DFT results

compound  system  functional  remark  structural energy difference relative to the P-6m2 form [meV per atom]
CsCl-type CuTi  initially CsCl-type  revPBE  doubtful: it includes the strain energy of another functional's geometry  -139.8
AlN  -  r2SCAN+rVV10  -  -509.7